First-principles data

C₂ScZr₃ (space group P-3m1, no. 164)
functional: r²SCAN
σ_abs/V for a small spherical nanoparticle in water at λ = 400–700 nm: 15 μm²/μm³
σ_abs/V for a small spherical nanoparticle in water at λ = 700–1350 nm: 9.0 μm²/μm³

InLa₂NSr (space group P4/mmm, no. 123)
functional: r2SCAN+rVV10
σ_abs/V for a small spherical nanoparticle in water at λ = 400–700 nm: 21 μm²/μm³
σ_abs/V for a small spherical nanoparticle in water at λ = 700–1350 nm: 5.6 μm²/μm³